First-principles data

a single Cu adatom on α-cristobalite SiO2(101) with 4.9 single silanols per nm², unreacted with the surface
functional: rev-vdW-DF2
remark: the same calculation in r2SCAN+rVV10 missed its lab check
adatom binding energy Eb, free-atom reference (positive = bound): 0.46 eV

lone Fe ad-atom on Ru(0001), adsorbed without reacting with the surface
functional: RPBE
remark: the same calculation in r2SCAN+rVV10 missed its lab check
adatom binding energy Eb, free-atom reference (positive = bound): 3.74 eV

a single Sn adatom on monolayer MoS2, unreacted with the surface
functional: rev-vdW-DF2
remark: the same calculation in r2SCAN+rVV10 missed its lab check; the program warned about an electronic state
adatom binding energy Eb, free-atom reference (positive = bound): 1.21 eV

a single Sn adatom on graphene, unreacted with the surface
functional: rev-vdW-DF2
remark: the same calculation in r2SCAN+rVV10 missed its lab check; the program warned about an electronic state
adatom binding energy Eb, free-atom reference (positive = bound): 0.49 eV

isolated Pd adatom on clean β-Mo₂N(001), adsorbed without reacting with the surface
functional: RPBE
remark: the same calculation in r2SCAN+rVV10 missed its lab check
adatom binding energy Eb, free-atom reference (positive = bound): 3.34 eV

lone Ag atom on otherwise adsorbate-free θ-TaN(0001) with Ta as the outermost layer, adsorbed without reacting with the surface
functional: RPBE
remark: the same calculation in r2SCAN+rVV10 missed its lab check
adatom binding energy Eb, free-atom reference (positive = bound): 2.59 eV

single Au atom adsorbed on clean orthorhombic NiSi(010) (Pnma axes, b shortest), including reactions with the surface
functional: r2SCAN+rVV10
remark: this method missed its lab check; it reacts with the surface, and a lower structure may well be missing; the thin slab distorts; the surface is metastable, as it has a lower form
adatom binding energy Eb, free-atom reference (positive = bound): 4.08 eV

single Ru adatom on the adsorbate-free W-terminated WC(0001) face, adsorbed without reacting with the surface
functional: r2SCAN+rVV10
remark: this method missed its lab check
adatom binding energy Eb, free-atom reference (positive = bound): 5.97 eV

individual tin atom adsorbed on Si(111) whose outermost atoms are each terminated by one hydrogen atom, adsorbed without reacting with the surface
functional: rev-vdW-DF2
remark: the same calculation in r2SCAN+rVV10 missed its lab check; the program warned about an electronic state
adatom binding energy Eb, free-atom reference (positive = bound): 0.79 eV

single Ru adatom on β-Si3N4(10-10) with 4.5 NH2 and 4.5 NH per nm², adsorbed without reacting with the surface
functional: rev-vdW-DF2
remark: the same calculation in r2SCAN+rVV10 missed its lab check; may include a change of the surface itself; rests on an intact structure that is metastable against reacting with the surface
adatom binding energy Eb, free-atom reference (positive = bound): 2.13 eV

individual Cu atom on an uncovered RuO₂(110) substrate, adsorbed without reacting with the surface
functional: r2SCAN+rVV10
remark: this method missed its lab check; the slab's magnetism may be an artefact
adatom binding energy Eb, free-atom reference (positive = bound): 2.46 eV

individual Pt atom on an uncovered ZrN(100) substrate, adsorbed without reacting with the surface
functional: PBEsol
remark: the same calculation in r2SCAN+rVV10 missed its lab check; the program warned about an electronic state
adatom binding energy Eb, free-atom reference (positive = bound): 5.20 eV